{"compound": "F-43m BAs with [Be_B] = 1.1×10²¹ cm⁻³ (3.12% of B sites)", "system": "periodic charge-neutral doping, pristine r2SCAN lattice constants, SOC not included", "method": "HSE06 on r2SCAN geometries", "remark": "not checked against measurements", "distance of E_F below the VB edge [eV]": 0.379, "Fermi level position below the conduction band minimum [eV]": 2.110}
{"compound": "GaP (F-43m) with Zn on 1.56% of the Ga sites (3.9×10²⁰ cm⁻³)", "system": "periodic array of neutral dopants, at the undoped r2SCAN lattice, no spin-orbit coupling", "method": "TASK on r2SCAN geometries", "remark": "not checked against measurements", "penetration of the Fermi level into the valence band of the impurity-free host with as many holes in a uniform negative background [eV]": 0.145}
{"compound": "γ-InSe (R3m) doped with Cd on 2% of the In sites (3.4×10²⁰ cm⁻³)", "system": "bulk, neutral dopants in a periodic supercell, site with 3 Se and 1 In neighbors above the layer midplane (along z), pristine r2SCAN+rVV10 lattice constants, 3m site symmetry, SOC neglected", "method": "LAK on r2SCAN+rVV10 geometries", "remark": "not checked against measurements; another form is close in energy, and other methods may prefer it", "depth of E_F below the valence-band edge for rigid undoped-host bands with the same hole count [eV]": 0.237, "D(E_F) for rigid bands of the pure host at matched hole density [per eV per cm³]": 2.4e+21}
{"compound": "F-43m CdTe containing 9.0×10²⁰ cm⁻³ of Na_Cd defects (6.25% of Cd sites)", "system": "neutral dopants in a periodic supercell, lattice constants fixed at the undoped r2SCAN+rVV10 values, without SOC", "method": "LAK on r2SCAN geometries", "remark": "not checked against measurements", "depth of E_F below the valence-band edge for rigid undoped-host bands with the same hole count [eV]": 0.197, "D(E_F) for rigid bands of the pure host at matched hole density [per eV per cm³]": 7.2e+21}